We ran r²SCAN molecular dynamics on the recoil ejection of H from the surface of rearranged form of α-cristobalite SiO2(101) with NH2 (T = 0 K, cell area A = 1.63 nm², outward recoil ⊥ surface, outermost H bound to 1 surface N) (remark: not checked against measurements) and found that its estimated outward kinetic energy of the ejected H atom after a recoil of 5.469 eV is 0.14 eV and its estimated outward kinetic energy of the ejected H atom after a recoil of 7.439 eV is 2.21 eV.
We ran r²SCAN molecular dynamics on the recoil ejection of H from the surface of HF/Si(100) at a coverage of 1.7 HF per nm² (starting from the clean p(2×2) buckled-dimer surface) (H atom 0.07 Å below the topmost atom, with 1 H-Si bond to the surface, recoil along the outward surface normal, 1.18 nm² cell, 0 K) (remark: not checked against measurements) and found that its estimated outward kinetic energy of the ejected H atom after a recoil of 3.681 eV is 0.09 eV and its estimated outward kinetic energy of the ejected H atom after a recoil of 5.176 eV is 1.64 eV.
We ran r²SCAN molecular dynamics on the recoil ejection of H from the surface of β-Si₃N₄(0001) covered with NH₂ (6.0 nm⁻²) and NH (6.0 nm⁻²) (T = 0 K, cell area A = 1.50 nm², outward recoil ⊥ surface, outermost H bound to 1 surface N) (remark: not checked against measurements) and found that its estimated outward kinetic energy of the ejected H atom after a recoil of 5.363 eV is 0.21 eV and its estimated outward kinetic energy of the ejected H atom after a recoil of 7.156 eV is 2.07 eV.
We ran r²SCAN molecular dynamics on the recoil ejection of H from the surface of initially bare W(110), then modified (added H: 28.3 per nm²) (kick along the outward normal to the H atom, which has 1 H-W bond to the surface and is outermost, 0.85 nm² cell at 0 K) (remark: not checked against measurements) and found that its estimated outward kinetic energy of the ejected H atom after a recoil of 2.563 eV is 0.08 eV and its estimated outward kinetic energy of the ejected H atom after a recoil of 3.762 eV is 1.28 eV.